Simulation summary

DFT (r2SCAN) run on Ti2V3Fe in R-3m, Mn substituting for Ti, 1 in 8 finished: density of states within about 0.4 eV of the Fermi level = 0.853 states/eV per atom, spin polarisation near the Fermi level = 22.23 %, largest spin moment on one atom = 3.479 μB
TM run on TaNb2MoC2 in P3m1, Mn-on-Ta substitution, site fraction 1/4 finished: density of states within about 0.4 eV of the Fermi level = 0.427 states/eV per atom, spin polarisation near the Fermi level = 6.37 %, net spin moment of the cell = 2.211 μB, largest spin moment on one atom = 2.630 μB
AM05 run on Mg3Y3IrCuZn in P3 finished: density of states within about 0.4 eV of the Fermi level = 0.785 states/eV per atom
DFT (r2SCAN) run on rock-salt InTe, W-on-In substitution, site fraction 1/16 finished: density of states within about 0.4 eV of the Fermi level = 0.403 states/eV per atom
DFT (r2SCAN) run on Ag2Cu3 in P4/nmm finished: density of states within about 0.4 eV of the Fermi level = 0.285 states/eV per atom
DFT (r2SCAN) run on Sr2AgCu3As4 in C222, Au-on-Cu substitution (4-fold site), site fraction 1/9 finished: density of states within about 0.4 eV of the Fermi level = 0.335 states/eV per atom
DFT (r2SCAN) run on Y2ZnAl in Amm2 finished: density of states within about 0.4 eV of the Fermi level = 0.882 states/eV per atom
DFT (r2SCAN) run on Zr2Co2Al in P4/mbm, neutral O at an interstitial site, calculated in a cell of 30 atoms finished: density of states within about 0.4 eV of the Fermi level = 0.795 states/eV per atom
vdW-DF3-opt1 run on Zr3NO in R-3 finished: density of states within about 0.4 eV of the Fermi level = 0.456 states/eV per atom
hybrid DFT (HSE06) run on tetragonal Cu3AsS4, Se-on-Cu substitution (site 1 of 2), site fraction 1/12 (remark: doubtful: a missing or small moment may come from starting with too little spin, or none) finished: density of states within about 0.4 eV of the Fermi level = 0.110 states/eV per atom
DFT (r2SCAN) run on LaRhSn5 in P4/mmm, Ga-on-Sn substitution (11-fold site), site fraction 1/20 (remark: doubtful: the cells may differ in a second way, such as a distortion that only some of them made, so their differences needn't come from the stated change) finished: density of states within about 0.4 eV of the Fermi level = 0.350 states/eV per atom
r²SCAN+SOC run on La13Zn2 in P-1, Au-on-Zn substitution, site fraction 1/4 finished: density of states within about 0.4 eV of the Fermi level = 1.315 states/eV per atom